DFT results

We ran r2SCAN+rVV10 on a lone Cr atom adsorbed on Cl-covered Si(100)-2×1 (two Cl per dimer, one on each Si atom) (remark: the adatom is metastable, as it's lower once it enters or rearranges the surface; may depend on the cell and k-mesh) and found that its distance to the nearest Cl atom (at its lowest site) is 2.75 Å, its height above the clean surface's outermost atom (at its lowest site) is -1.21 Å, its Bader charge (at its lowest site) is 0.93 e and its magnitude of its Hirshfeld spin moment (at its lowest site) is 4.36 μB.